First-principles data

- Cu (Fm-3m), ordered alloy with Zn on 1 of 16 Cu sites, neutral Cu15Zn cell of symmetry Im-3m, in tension along [110], other stresses relaxed: DFT (r2SCAN) true tensile stress σ at ε = 8.8% 4.98 GPa, true tensile stress σ at ε = 10% 4.39 GPa
- GeTe (germanium monotelluride) (R3m, No. 160), polar rhombohedral structure, uniaxial tension along [2$\bar{1}$$\bar{1}$0], other stresses relaxed: DFT (PBEsol) true tensile stress σ at ε = 1% 0.81 GPa, true tensile stress σ at ε = 2.5% 1.92 GPa